HSE12s run on Ti3ZnAl2 in Cmmm, no. 65 finished: D(E) averaged from about 0.2 eV below to about 0.2 eV above EF = 0.631 states/eV per atom
HSE06 hybrid DFT run on Pt2FePd5 in I4/mmm, no. 139 finished: formation energy from the elements = -0.23 eV per atom
r2SCAN meta-GGA run on Zr2VB4 in Immm, no. 71, (001)-plane biaxial strain: -2.4% finished: D(E) averaged from about 0.2 eV below to about 0.2 eV above EF = 0.390 states/eV per atom, strain energy Es = 15.41 meV/atom, direction-averaged in-plane stress σip (positive for tension) = -9.421 GPa
SevenNet-l3i5 (machine-learned potential) run on IrRhZnAl in F-43m, -2.4% biaxial strain in the (110) plane, other dimensions held (remark: without LO-TO splitting) finished: top zone-centre optical mode = 319 1/cm
r2SCAN meta-GGA run on AuFeO2 in R-3m, no. 166 finished: V/N = 12.4 Å³/atom
DFT (PBEsol) run on Cu2InGaTe4 in I-4 finished: V/N = 28.1 Å³/atom
r2SCAN meta-GGA run on CsVS2 in C2/c, on the lattice of CsVSe2 finished: total magnetic moment per atom = 0.50 μ_B/atom
PET-MAD-S 1.6 (machine-learned potential) run on SrZnSi2N4 in I-4, no. 82 (remark: without LO-TO splitting) finished: top zone-centre optical mode = 919 1/cm